| Compound | Case | Theory | Remark | Energy of the heaped or upright form less the flat-lying form [eV] |
|---|---|---|---|---|
| graphene with an adsorbed Cu_6 cluster | unreacted with the surface | rev-vdW-DF2 | the same calculation in r2SCAN+rVV10 missed its lab check; the flat form may be barely stable, or a saddle; the flat form isn't level | -0.16 |
| clean Ti-terminated TiN(111) surface with an adsorbed Zn_6 cluster | unreacted with the surface | r²SCAN+rVV10 | this method missed its lab check; a larger cell may hold a lower, longer shape; the slab's magnetism may be an artefact | 0.91 |
| 6-atom Sn nanocluster on Ru(0001) with O occupying 25% of the hcp hollows in a (2×2) superstructure | unreacted with the surface | GGA-PBEsol | the same calculation in r2SCAN+rVV10 missed its lab check; a larger cell may hold a lower, longer shape | 0.99 |
| clean ZrN(100) surface with an adsorbed Pt_2 cluster | unreacted with the surface | GGA-PBEsol | the same calculation in r2SCAN+rVV10 missed its lab check | 0.69 |
| 4-atom Ru cluster on bare Ta-terminated θ-TaN(0001) | unreacted with the surface | r²SCAN+rVV10 | this method missed its lab check; a larger cell may hold a lower, longer shape; the slab's magnetism may be an artefact | 2.96 |
| 2-atom Pd cluster on hydroxylated α-Al2O3(0001), with 15.3 bridging OH per nm² | unreacted with the surface | rev-vdW-DF2 | the same calculation in r2SCAN+rVV10 missed its lab check | 0.18 |
| a 2-atom W cluster on Si(111), with one CH3 on each top Si atom | unreacted with the surface | HSE06+D3(BJ)//r²SCAN+rVV10 | the same calculation in r2SCAN+rVV10 missed its lab check | -0.02 |
| clean NiAl(110) surface with an adsorbed Ir_2 cluster | unreacted with the surface | RPBE | the same calculation in r2SCAN+rVV10 missed its lab check | 2.27 |
| supported cluster of 6 iridium atoms on bare β-Si3N4(0001) | unreacted with the surface | HSE06+D3(BJ)//r²SCAN+rVV10 | the same calculation in r2SCAN+rVV10 missed its lab check; the surface is metastable, as it has a lower form | 0.88 |
| Au cluster with 5 atoms on Ir(111) | unreacted with the surface | RPBE | the same calculation in r2SCAN+rVV10 missed its lab check | 0.08 |
| a 5-atom Cu cluster on monolayer WS2 | unreacted with the surface | rev-vdW-DF2 | the same calculation in r2SCAN+rVV10 missed its lab check; the flat form isn't level | -0.06 |
| Mo_5 cluster on the clean m-HfO2(-111) surface | unreacted with the surface | r²SCAN+rVV10 | this method missed its lab check | -0.80 |
| 6-atom Au cluster supported on α-cristobalite SiO2(101) with a single-silanol density of 4.9 nm⁻² | unreacted with the surface | r²SCAN+rVV10 | this method missed its lab check; the flat form isn't level | -0.50 |
| a 5-atom Fe cluster on monolayer MoS2 | unreacted with the surface | r²SCAN+rVV10 | this method missed its lab check; rests on an intact structure that is metastable against reacting with the surface; the flat form isn't level | -0.87 |
| 2-atom tungsten nucleus on the surface of monolayer MoSe2 | unreacted with the surface | GGA-PBEsol | the same calculation in r2SCAN+rVV10 missed its lab check; rests on an intact structure that is metastable against reacting with the surface | 0.15 |
| clean MgO(100) surface with an adsorbed Rh_6 cluster | unreacted with the surface | HSE06+D3(BJ)//r²SCAN+rVV10 | the same calculation in r2SCAN+rVV10 missed its lab check; the program warned about an electronic state | -1.53 |
| W cluster with 6 atoms on Cu(100) | unreacted with the surface | RPBE | the same calculation in r2SCAN+rVV10 missed its lab check; rests on an intact structure that is metastable against reacting with the surface | -0.25 |
| a 4-atom Sb cluster on bare tetragonal W2N(001), of the β-Mo2N type | unreacted with the surface | r²SCAN+rVV10 | this method missed its lab check; the slab's magnetism may be an artefact; the surface is metastable, as it has a lower form | 3.44 |
| 3-atom niobium nucleus on the surface of monolayer WSe2 | unreacted with the surface | r²SCAN+rVV10 | this method missed its lab check | 0.58 |
| supported cluster of 3 iridium atoms on bare β-Mo2N(001) | unreacted with the surface | GGA-PBEsol | the same calculation in r2SCAN+rVV10 missed its lab check; rests on an intact structure that is metastable against reacting with the surface | 0.35 |
| Cu cluster with 5 atoms on W(110) | unreacted with the surface | RPBE | the same calculation in r2SCAN+rVV10 missed its lab check | 0.85 |
| Au cluster with 4 atoms on Ti(0001) | unreacted with the surface | GGA-PBEsol | the same calculation in r2SCAN+rVV10 missed its lab check; the program warned about an electronic state; the slab's magnetism may be an artefact | 1.80 |
| Ir_2 cluster on the clean wurtzite ZnO(10-10) surface | unreacted with the surface | rev-vdW-DF2 | the same calculation in r2SCAN+rVV10 missed its lab check; rests on an intact structure that is metastable against reacting with the surface | 0.82 |
| clean GaAs(110) surface with an adsorbed Al_3 cluster | unreacted with the surface | r²SCAN+rVV10 | this method missed its lab check; may include a change of the surface itself; an atom lies within the surface; the flat form isn't level | 0.77 |
| a 5-atom W cluster on Al(111) | unreacted with the surface | GGA-PBEsol | the same calculation in r2SCAN+rVV10 missed its lab check; rests on an intact structure that is metastable against reacting with the surface | 0.08 |
| a 4-atom Cu cluster on Pt(111) | unreacted with the surface | RPBE | the same calculation in r2SCAN+rVV10 missed its lab check | 0.55 |
| Ni cluster with 6 atoms on Ta(110) | unreacted with the surface | RPBE | the same calculation in r2SCAN+rVV10 missed its lab check | 1.56 |
| a 5-atom Ag cluster on bare InP(110) | unreacted with the surface | r²SCAN+rVV10 | this method missed its lab check; may include a change of the surface itself; rests on an intact structure that is metastable against reacting with the surface; the flat form isn't level | 0.44 |
| cluster of 6 Bi atoms on a 1L h-BN sheet | unreacted with the surface | rev-vdW-DF2 | the same calculation in r2SCAN+rVV10 missed its lab check; the flat form may be barely stable, or a saddle | -2.10 |
| a 6-atom Pt cluster on bare AlN(10-10) | unreacted with the surface | GGA-PBEsol | the same calculation in r2SCAN+rVV10 missed its lab check; a larger cell may hold a lower, longer shape | 0.27 |
| a 2-atom Ir cluster on Co(0001) | unreacted with the surface | RPBE | the same calculation in r2SCAN+rVV10 missed its lab check | 2.35 |
| a 5-atom Ru cluster on bare TaC(100) | unreacted with the surface | GGA-PBEsol | the same calculation in r2SCAN+rVV10 missed its lab check | -0.01 |